DFT results

HSE06 hybrid DFT run on marcasite FeTe2 (Pnnm), under 1.5 GPa finished: computed smallest direct gap = 1.431 eV
rev-vdW-DF2 run on WTeCl4 (P-1) finished: computed smallest direct gap = 0.714 eV
DD-r2SCANH run on Ca3BiBrCl2 (P4/mmm) finished: computed smallest direct gap = 3.311 eV
revPBE0 run on Si2SeS2 (Cc) finished: computed smallest direct gap = 3.664 eV
GW (G₀W₀@r2SCAN) run on CsSbTe2 (R-3m) finished: computed smallest direct gap = 1.772 eV
WC run on Zn3Se2Te (Imm2) finished: computed smallest direct gap = 0.883 eV
TASK run on Ag2Ga2S3Te (C2), +3% isotropic strain within the (001) plane finished: computed smallest direct gap = 1.829 eV
B3LYP run on SrGeTeO6 (P312) finished: computed smallest direct gap = 5.538 eV
HSE06 hybrid DFT run on Ag3NbS2Te2 (C2) finished: computed smallest direct gap = 1.192 eV, directional harmonic mean hole mass ⟨1/mh*⟩⁻¹ = 0.722 m_e
HSE06 hybrid DFT run on Ba3HfTi2O9 (P-3m1) finished: computed smallest direct gap = 3.830 eV
r2SCAN meta-GGA run on LiSr2NS (P4/mmm) finished: computed smallest direct gap = 0.805 eV
HISS run on MgAlGaSnAs4 (I-4), under 4 GPa finished: computed smallest direct gap = 2.298 eV
revPBE0 run on BaZnO2 (R-3m), under 2 GPa finished: computed smallest direct gap = 5.518 eV
r2SCAN+rVV10 run on Cd5HgSe4Te2 (P3m1) (remark: doubtful: the gap is so narrow that the bands may be crossed or inverted) finished: computed smallest direct gap = 0.103 eV
rMGGAC run on AgBiOSe (P4/nmm), -3% isotropic strain within the (110) plane finished: computed smallest direct gap = 1.272 eV
DFT-LDA run on ZrTiS6 (Pm), +5.4% [010]/[001] shear strain finished: computed smallest direct gap = 0.521 eV